Calculated properties

bare TiN(100), reaction [C2H6N]* + Ru(EtCp)(NC4H4) → EtCp* + [C2H6N]Ru(NC4H4) (Ru(EtCp)(NC4H4) = (ethylcyclopentadienyl)(pyrrolyl)ruthenium) at a full inhibitor layer of bis(dimethylamino)dimethylsilane (bound by SiMe2(NMe2)2 → SiC4H12N* + C2H6N*; 1.1 per nm²), 1.78 nm² cell / rev-vdW-DF2//r2SCAN+rVV10 (remark: not checked against measurements; from a constrained structure, not a true saddle; its electronic state is in doubt) / activation energy from the adsorbed state: 3.89 eV